Computed values

Ir5Rh4 [I4/mmm] by PET-MAD-S 1.6 (machine-learned potential) => B0 275 GPa